Computed values

sodium lithium dysprosium iodide (NaLi2DyI6) in C2
functional: r2SCAN+rVV10
ΔEf: -1.46 eV/atom

Rb2Tl5Mn2F11 in Amm2
functional: DFT (r2SCAN)
magnetization M: 0.00 μB per atom